Calculated properties

Compound; Symmetry; experimental value; Theory; Remark; ΔH_f [eV per atom]
BaCdPF; P4/nmm; -; GGA-PBEsol; -; -1.84
ordered Sc0.6In0.4N; R-3m, no. 166; -; PET-OMAD-S+D3(BJ) (machine-learned potential); -; -1.30
ordered Sn0.5Ge0.25Si0.25; R3m, no. 160; -; rev-vdW-DF2; -; 0.08
MnSi; Pm-3m; MnSi (P213): formation enthalpy -58.62 kJ/mol; SevenNet-l3i5 (machine-learned potential); -; -0.42
MnRu3; Cmmm, no. 65; -; GGA-PBE; -; 0.40
BaSrMnSnO6; P3m1, no. 156; -; GGA-PBEsol; doubtful: it includes the strain energy of another functional's geometry; -2.19
ordered Hf0.5Zr0.5O2; Pban, no. 50; -; MACE-MPA-0 (machine-learned potential); -; -3.59
GaAlNP; P3m1; -; GGA-PBEsol; -; -0.39
Sc3AlIn2N6; P31m, no. 157; -; r²SCAN; -; -1.25
ordered Ba0.5Sr0.5TiO3; Imm2, no. 44; -; MACE-MPA-0+D3(BJ) (machine-learned potential); -; -3.35
ordered Sc0.25In0.25Al0.5N; P3m1, no. 156; -; PET-OMAD-S (machine-learned potential); -; -1.10
WVS2Se2; P-6m2, no. 187; -; PBE+D3(BJ); -; -0.76
MgCdZn4O6; Cm; -; PBE+D3(BJ); doubtful: it includes the strain energy of another functional's geometry; -1.52
InGa; R-3m; -; GGA-PBEsol; -; 0.06
CrTiWN3; P-3m1, no. 164; -; WC; doubtful: it includes the strain energy of another functional's geometry; -1.06
Sn5Si6; C2/c; -; PET-OMat-S (machine-learned potential); -; 0.33